Simulation summary

InAl2As3 (space group P3m1, #156), (11-20) surface plane, 6.2 Å film by HSE06@PBE -> computed smallest direct gap 1.218 eV